DFT results

When Rb2P3 [Fmmm] is calculated with r2SCAN+rVV10, the electron effective mass m* is 0.62 m_0. We ran r2SCAN+rVV10 on monoclinic Ba₃P₆Sn₄ [No. 11] and found that its avg. Bader charge (Ba) is 1.42 e, its avg. Bader charge (Sn) is 0.69 e and its avg. Bader charge (P) is -1.17 e. We ran r2SCAN+U on Li5VO4 [P-1] and found that its average volume of lithium atoms by Bader partitioning is 2.8 Å^3, its average volume of vanadium atoms by Bader partitioning is 8.3 Å^3 and its average volume of oxygen atoms by Bader partitioning is 15.1 Å^3. We ran r2SCAN shifted to the HSE06 gap on tetragonal Ce₂CuKS₅ [No. 140] and found that its ordinary refractive index at 589 nm is 2.60 and its RI at 589 nm (along c) is 2.29. When CaCr2F10 [C2] is calculated with HSE06, the calculated lowest direct bandgap is 3.47 eV. We ran r2SCAN shifted to the HSE06 gap on Ba3Ga2Ge4O14 [P321] and found that its ordinary refractive index at 589 nm is 1.82 and its RI at 589 nm (along c) is 1.84. We ran r²SCAN on La2IrGe2 [C2/m] and found that its calculated bandgap energy is 0.00 eV. We ran r2SCAN+U on tetragonal AlMg₃₀NiO₃₂ [No. 123] and found that its E_above_hull is 42 meV per atom and its volumetric mass density is 3.71 g/cm3. When tetragonal GaRh₅Y₂Zn₂ [No. 127] is calculated with r²SCAN, the shortest Rh–Zn distance is 2.46 Å, the shortest Rh–Ga distance is 2.67 Å and the shortest Y–Zn distance is 2.72 Å. We ran r²SCAN on Ca3Rh4Ga4 [I-43m] and found that its avg. Bader charge (Ca) is 1.41 e, its avg. Bader charge (Rh) is -1.00 e and its avg. Bader charge (Ga) is -0.06 e. We ran r²SCAN on trigonal CsF₆NaRu [No. 149] and found that its hole effective mass in the ab plane is 39 m_0. We ran r2SCAN+rVV10 on triclinic C₂₁H₁₄N₂OS [No. 2] and found that its volume is 10.0 Å3/atom.